We ran PBEsol Born charges on the cell's unreacted Si-H bonds (7, held in place) around the step Si-H* + AlMe3 → Si-AlMe2* + CH4 on Si(100)-(2×1), with one H on each dimer atom (1.2 nm² cell) (remark: not checked against measurements; rough, from few k-points) and found that its total IR intensity of their stretching modes before the reaction step (electric field normal to the surface) is 95 km/mol.

We ran PBEsol Born charges on the cell's unreacted O-H bonds (1, held in place) around the step O-H* + HfCl4 → O-HfCl3* + HCl on hydroxylated (1̄11) surface of monoclinic ZrO₂ with 4.5 bridging OH groups per nm² (1.3 nm² cell) (remark: not checked against measurements; the product may have lower forms; rough, from few k-points) and found that its total integrated IR intensity of their stretching bands after the step (out-of-plane polarization) is 6 km/mol.

When the cell's unreacted Ge-H bonds (7, held in place) around the step Ge-H* + SiMe3(NMe2) → Ge-NMe2* + SiHMe3 on Ge(100)-(2×1), with one H on each dimer atom (1.3 nm² cell) is calculated with PBEsol Born charges (remark: not checked against measurements; rough, from few k-points), the total IR intensity of their stretching modes before the reaction step (electric field normal to the surface) is 177 km/mol.

When the cell's unreacted O-H bonds (15, held in place) around the step O-H* + HfCl4 → O-HfCl3* + HCl on hydroxylated alpha-Al₂O₃ (0001) carrying 15.3 × 10¹⁴ bridging OH/cm² (1.4 nm² cell) is calculated with PBEsol Born charges (remark: not checked against measurements; rough, from few k-points), the total IR intensity of their stretching modes before the reaction step (electric field normal to the surface) is 101 km/mol.